Calculated properties

Q: What does DFT-PBE give for Ba3HfTi2O9 [Pmm2, #25] ((100) plane strained biaxially by +1.2%)?
A: The energy relative to the unstrained cell is 2.752 meV/atom and the mean in-plane stress, positive in tension is 2.832 GPa.